Calculated properties

## SrTaIr₂Al [I4̄m2, tetragonal]
HSE06 hybrid DFT results
density of states within about 0.2 eV of the Fermi level: 0.530 states/eV per atom

## Ni₃In [I4/mmm, tetragonal]
r2SCAN meta-GGA results
density of states within about 0.2 eV of the Fermi level: 1.384 states/eV per atom
mean Fermi velocity: 1.859 10⁵ m/s
Drude plasma energy (mean over directions): 4.300 eV
Drude plasma energy (in the basal plane): 3.868 eV
Drude plasma energy (along c): 5.053 eV
resistivity times mean free path, ρλ (mean over directions): 9.564 10⁻¹⁶ Ω m²

## Sc₂ZrO [P6₃/mmc, hexagonal]
DFT (PBEsol) results
density of states within about 0.2 eV of the Fermi level: 0.770 states/eV per atom
shear modulus (Hill average): 59.19 GPa
Young's modulus (Hill average): 149.9 GPa
elastic constant C11: 207.7 GPa
elastic constant C12: 65.10 GPa
elastic constant C13: 52.35 GPa

## Hf₂C [R3̄m, rhombohedral]
HSEsol results
density of states within about 0.2 eV of the Fermi level: 0.477 states/eV per atom
mean Fermi velocity: 4.703 10⁵ m/s

## ZrS [P4/nmm, tetragonal], under biaxial strain of +1.6% in the (110) plane
rSCAN results
density of states within about 0.2 eV of the Fermi level: 0.670 states/eV per atom
energy relative to the unstrained cell: 7.717 meV/atom
mean in-plane stress, positive in tension: 4.123 GPa

## HfCu₂In [Fm3̄m, cubic]
HSE06 hybrid DFT results
density of states within about 0.2 eV of the Fermi level: 0.271 states/eV per atom
mean Fermi velocity: 8.796 10⁵ m/s

## MoAs₂ [Cmc2₁, orthorhombic]
HSE06 hybrid DFT results
density of states within about 0.2 eV of the Fermi level: 0.093 states/eV per atom

## Sc₂CH₂ [P3̄m1, trigonal]
r2SCAN meta-GGA results
density of states within about 0.2 eV of the Fermi level: 0.113 states/eV per atom

## B8 AlP, at 2 GPa
DFT (PBEsol) results
density of states within about 0.2 eV of the Fermi level: 0.177 states/eV per atom
mean Fermi velocity: 5.757 10⁵ m/s

## CaLiAuAl [Cmc2₁, orthorhombic], at the lattice parameters of CaMgAuAl
rev-vdW-DF2 results
density of states within about 0.2 eV of the Fermi level: 0.473 states/eV per atom

## Sr₂Cd₃O₅ [Cmmm, orthorhombic]
BEEF-vdW results
density of states within about 0.2 eV of the Fermi level: 0.118 states/eV per atom

## In₄GaAsSb₄ [R3m, rhombohedral]
HSE06 hybrid DFT results
density of states within about 0.2 eV of the Fermi level: 0.025 states/eV per atom

## Ta₄RhAu₃ [I4/mmm, tetragonal]
PBEsol+SOC results
density of states within about 0.2 eV of the Fermi level: 0.608 states/eV per atom

## ZrSnTe4 [P2/m]
DFT-LDA results
remark: doubtful
density of states within about 0.2 eV of the Fermi level: 0.475 states/eV per atom

## Pt₂Ga₂Al [P3̄m1, trigonal], at the lattice parameters of Ni₂Ga₂Al
DFT (PBEsol) results
density of states within about 0.2 eV of the Fermi level: 0.157 states/eV per atom
Drude plasma energy (mean over directions): 6.125 eV
Drude plasma energy (in the basal plane): 6.491 eV
Drude plasma energy (along c): 5.317 eV
resistivity times mean free path, ρλ (mean over directions): 14.68 10⁻¹⁶ Ω m²
resistivity times mean free path, ρλ (in the basal plane): 13.02 10⁻¹⁶ Ω m²

## ZrNi₂P₂ [I4/mmm, tetragonal], under biaxial strain of +0.5% in the (100) plane
MS-B86bl results
density of states within about 0.2 eV of the Fermi level: 0.346 states/eV per atom
energy relative to the unstrained cell: 0.722 meV/atom
mean in-plane stress, positive in tension: 1.747 GPa